underdense amorphous InGaZnO4 of density 5.53 g/cm³, Ga atom (neighbours O at 1.83, 1.83 and 1.86 Å; H at 1.67 Å; nearest metal In at 3.02 Å; 1.67 Å from the defect) at an O vacancy holding one H (charge +1; as H on metal; the missing O was bonded to 2 In, 1 Ga and 1 Zn; nearest metals Ga at 1.7 Å, Zn at 2.0 Å, In at 2.6 Å, In at 2.9 Å and Ga at 3.2 Å) by HSE06 ΔSCF on r2SCAN geometries (remark: not checked against measurements; a learned potential made the glass; without the cell's charged background, about 0.2 eV higher per unit of positive charge) -> Ga 2p core-level binding energy shift relative to the Ga average in the defect-free film 0.66 eV
HCHO on amorphous SiO2 with 4.1 OH/nm², coverage 0.69 per nm², reacted: its O on 1 Si, its C on 1 O, inserted into a surface bond, and in the surface 1 Si-O bond opened by RPBE-D3//r2SCAN+rVV10 (remark: the same calculation in r2SCAN+rVV10 missed its lab check; one small patch, and a learned potential made the glass; the surface is metastable, as it has a lower form; other products may be lower) -> E_ads for reactive adsorption from the gas phase (negative if exothermic) -1.33 eV